- Ca1 Ga2 Pt2 in P4/nmm, neutral Ga-on-Ca antisite defect (Ga_Ca), 30-site supercell: DFT-PBEsol mean density of states in a window of roughly ±0.4 eV centred on E_F 0.377 states/eV per atom
- Br2 Lu1 S2 Sc1 in Pmm2: r2SCAN+D3(BJ) theoretical band gap E_g 2.5 eV
- LiLa2TaO6 in R-3: DFT-PBEsol wavenumber of the lowest-lying optical phonon at the Brillouin zone centre (negative if imaginary) -65.27 cm⁻¹, average ε_∞ 4.978, isotropically averaged refractive index n(λ → ∞) 2.231, optical birefringence (extraordinary minus ordinary) -0.091
- Ge2 P2 Sr1 in R-3m, atomically thin sheet, 1 monolayer: r2SCAN+rVV10 cleavage energy 0.8 J/m²